| Compound | Symmetry | System | Theory | Remark | Result | measured |
|---|---|---|---|---|---|---|
| NaSbF6 | Fm-3m | under uniaxial strain of +3% in the [111] direction | TPSS | doubtful | mh* (harmonic average over directions) 5.628 m_e | - |
| Al2PAs | P-4m2 | biaxially strained by +1% in the (001) plane | DFT (r2SCAN) | - | mh* (harmonic average over directions) 0.309 m_e; strain energy per atom 1.692 meV/atom; mean in-plane normal stress in the tension-positive convention 1.262 GPa | - |
| TiSi3C4 | P-4m2 | (001) in-plane biaxial strain of +2%, no out-of-plane cell relaxation | DFT-LDA | - | mh* (harmonic average over directions) 0.675 m_e | - |
| InGaN2 | P3m1 | biaxially strained by +2.4% in the (0001) plane | DFT (PBEsol) | doubtful: the gap is so narrow that the bands may be inverted | mh* (harmonic average over directions) 0.125 m_e | - |
| SiS2 | P3221 | - | DFT (PBEsol) | doubtful | mh* (harmonic average over directions) 2.930 m_e | - |
| zinc-blende InP | F-43m | under 2 GPa | DFT (PBEsol) | - | mh* (harmonic average over directions) 0.131 m_e; Hill shear modulus 32.13 GPa; VRH Young's modulus 84.46 GPa; elastic stiffness coefficient c11 103.0 GPa; elastic stiffness coefficient c12 62.35 GPa | InP (F-43m) at ambient pressure: hole mass 0.6 m_e (300 K), shear modulus 34 GPa, Young's modulus 86 GPa, C12 57.6 GPa (single crystal, 298 K); InP (zinc blende, F-43m) at ambient pressure: C11 102.2 GPa (300 K) |
| ZnGeN2 | R-3m | - | DFT-LDA | - | mh* (harmonic average over directions) 0.618 m_e; Hill shear modulus 110.9 GPa; VRH Young's modulus 286.8 GPa; elastic stiffness coefficient c11 472.0 GPa; elastic stiffness coefficient c12 135.4 GPa | - |
| Ca2ZnP2 | I4/mmm | - | DFT (PBEsol) | doubtful: the gap is so narrow that the bands may be inverted | mh* (harmonic average over directions) 0.382 m_e | - |
| Rb3KH4 | Pm-3m | - | DFT (PBEsol) | - | mh* (harmonic average over directions) 0.782 m_e; Hill shear modulus 9.52 GPa; VRH Young's modulus 22.95 GPa; highest Γ-point phonon frequency of the simulation cell 605.0 cm-1; energy of mixing ΔE_mix (reference states: KH and RbH, both in space group Fm-3m) 5.699 meV/atom; Poisson's ratio from the Hill-averaged bulk and shear moduli 0.206 | - |
| ScInN2 | R3m | - | DFT (PBE) | - | mh* (harmonic average over directions) 0.939 m_e | - |
| Cs2AgBiCl6 double perovskite | - | under 1 GPa | DFT (PBEsol) | - | mh* (harmonic average over directions) 0.373 m_e | - |
| BeTe | F-43m | under uniaxial strain of -1% in the [111] direction | PW91 | - | mh* (harmonic average over directions) 0.286 m_e; strain energy per atom 0.842 meV/atom; uniaxial tensile stress (negative in compression) -1.161 GPa | - |
| CaCN2 | R-3m | keeping the CdCN2 lattice | DFT (PBEsol) | - | mh* (harmonic average over directions) 0.744 m_e | - |
| cubic Li2S | - | - | DFT (r2SCAN) | - | mh* (harmonic average over directions) 0.741 m_e | - |
| zinc-blende GaP | F-43m | (001) in-plane biaxial strain of +1.5%, no out-of-plane cell relaxation | DFT (PBE) | - | mh* (harmonic average over directions) 0.199 m_e | unstrained GaP (F-43m): hole mass 0.5 m_e (mean value) |
| NaMgAs | P4/nmm | biaxially strained by -2% in the (001) plane | DFT (PBEsol) | - | mh* (harmonic average over directions) 0.493 m_e; strain energy per atom 4.993 meV/atom; mean in-plane normal stress in the tension-positive convention -1.651 GPa | - |
| rock-salt LiCl | Fm-3m | under 6 GPa | DFT (PBEsol) | - | mh* (harmonic average over directions) 1.129 m_e | - |
| SrPb3Te4 | Pm-3m | - | WC | - | mh* (harmonic average over directions) 0.125 m_e | - |
| GaAlSb2 | P-4m2 | - | DFT (r2SCAN) | - | mh* (harmonic average over directions) 0.140 m_e | - |
| NaN3 | R-3m | - | DFT-LDA | - | mh* (harmonic average over directions) 1.995 m_e; elastic stiffness coefficient c11 40.84 GPa; elastic stiffness coefficient c12 20.24 GPa; elastic stiffness coefficient c13 31.41 GPa; elastic stiffness coefficient c33 124.0 GPa | - |
| gamma-AgI | - | - | DFT (PBEsol) | - | mh* (harmonic average over directions) 0.357 m_e; Hill shear modulus 6.48 GPa; VRH Young's modulus 18.29 GPa; elastic stiffness coefficient c11 39.14 GPa; elastic stiffness coefficient c12 32.19 GPa | AgI (β, P63mc): shear modulus 4.4 GPa, Young's modulus 12 GPa |
| Li4SeS | R-3m | SL with (m, n) = (1, 1) | DFT (r2SCAN) | - | mh* (harmonic average over directions) 0.678 m_e | - |
| CaCd2P2 | P-3m1 | keeping the CaZn2P2 lattice | DFT-LDA | - | mh* (harmonic average over directions) 0.197 m_e | - |
| w-AlN | - | - | LAK | - | mh* (harmonic average over directions) 0.706 m_e | - |